Simulation summary

Within PBE+D3(BJ), monoclinic ordered BiSbSe$_{1.5}$Te$_{0.5}$S (space group Pm) is found to have a ΔH$_{mix}$ relative to Bi$_2$Sb$_2$Se$_3$Te$_3$ (Pm) and Bi$_2$Sb$_2$Se$_3$S$_3$ (Pm) of 0.332 meV/atom.
monoclinic ordered BiSbSe$_{1.5}$TeS$_{0.5}$ (space group Pm) was studied in revPBE+D3(BJ) (remark: doubtful: it includes the strain energy of another functional's geometry), where its ΔH$_{mix}$ relative to Bi$_2$Sb$_2$Se$_3$Te$_3$ (Pm) and Bi$_2$Sb$_2$Se$_3$S$_3$ (Pm) equals -16.39 meV/atom.